{"compound": "WSnS4", "space_group": "Pmmn, orthorhombic", "system": "two-dimensional crystal, N = 3 layers", "method": "r2SCAN+rVV10", "theoretical bandgap energy [eV]": 0.00}
{"compound": "(100)-oriented Fe8Pt surface", "space_group": "I4/mmm, tetragonal", "system": "8.6 Å thick film", "method": "vdW-DF2", "theoretical bandgap energy [eV]": 0.00}
{"compound": "MgNbOsGa", "space_group": "F-43m, cubic", "method": "LDA", "theoretical bandgap energy [eV]": 0.34}
{"compound": "(110)-oriented YScAgCu surface", "space_group": "P4mm, tetragonal", "system": "11.9 Å thick film", "method": "HSEsol", "theoretical bandgap energy [eV]": 0.00}
{"compound": "(110)-oriented SrCa4Mg surface", "space_group": "P4/mmm, tetragonal", "system": "8.5 Å thick film", "method": "PBEsol", "theoretical bandgap energy [eV]": 0.00}
{"compound": "Zr6GaSb2", "space_group": "P-62m, hexagonal", "method": "BEEF-vdW", "theoretical bandgap energy [eV]": 0.00}
{"compound": "Y2Pd2Ga", "space_group": "P4/mbm", "system": "(101) surface, 11.5 Å film", "method": "r2SCAN+D3(BJ)-ATM", "theoretical bandgap energy [eV]": 0.00}
{"compound": "ScInN2", "space_group": "Pmma", "method": "HSE06", "theoretical bandgap energy [eV]": 1.93}
{"compound": "Hg4BeSTe4", "space_group": "Cm, monoclinic", "method": "LDA", "theoretical bandgap energy [eV]": 0.00}
{"compound": "NbIr2", "space_group": "P-1, triclinic", "method": "PBEsol", "theoretical bandgap energy [eV]": 0.00}
{"compound": "delafossite AgInO2", "space_group": "R-3m", "system": "(10-10) surface, 5.7 Å film", "method": "r2SCAN", "theoretical bandgap energy [eV]": 0.00, "lab value": "bulk AgInO2 (α, delafossite, R-3m): band gap 1.92 eV"}
{"compound": "K2CdSiTe4", "system": "slab model of the (100) surface, slab thickness of about 13 Å, indexed in the ordered cell, Te atoms nearest the surface replaced with Se", "method": "rVV10", "theoretical bandgap energy [eV]": 1.45}
{"compound": "Pd8AuSn2", "space_group": "C2/m", "method": "LDA", "theoretical bandgap energy [eV]": 0.00}
{"compound": "(010)-oriented KLiO surface", "space_group": "Cmce, orthorhombic", "system": "9.5 Å thick film", "method": "r2SCAN+D4", "theoretical bandgap energy [eV]": 2.18}
{"compound": "(10-10)-oriented Pt3Pd2Zn4 surface", "space_group": "P-3m1, trigonal", "system": "11.1 Å thick film", "method": "HSE06", "theoretical bandgap energy [eV]": 0.00}
{"compound": "MgHg2ZnSe4", "space_group": "I-42m, tetragonal", "method": "r2SCAN", "theoretical bandgap energy [eV]": 0.78}
{"compound": "(10-10)-oriented Pd2NiTe6 surface", "space_group": "P-31m, trigonal", "system": "6.0 Å thick film", "method": "PBEsol+DMFT", "theoretical bandgap energy [eV]": 0.00}
{"compound": "CuBiSF2", "space_group": "Cmcm, orthorhombic", "method": "PBEsol", "theoretical bandgap energy [eV]": 1.59}
{"compound": "AgAl7", "space_group": "R-3m", "method": "HSEsol", "theoretical bandgap energy [eV]": 0.00}
{"compound": "(11-20)-oriented Mg4Pt2GaSi surface", "space_group": "P-6m2, hexagonal", "system": "8.6 Å thick film", "method": "HSE06", "theoretical bandgap energy [eV]": 0.00}
{"compound": "ScTiGe4", "system": "slab model of the (010) surface, with a thickness of about 9 Å, orientation given in the ordered crystal's own axes", "method": "HSE06", "theoretical bandgap energy [eV]": 0.00}
{"compound": "NbIr2Cu", "space_group": "I4/mmm, tetragonal", "method": "PBEsol", "theoretical bandgap energy [eV]": 0.00}
{"compound": "perovskite InCrO3", "method": "r2SCAN", "remark": "not the ground state", "theoretical bandgap energy [eV]": 1.28}
{"compound": "Sc3PtNi2", "space_group": "P4/mmm", "system": "(101) surface, 12.0 Å film", "method": "HSE06", "theoretical bandgap energy [eV]": 0.00}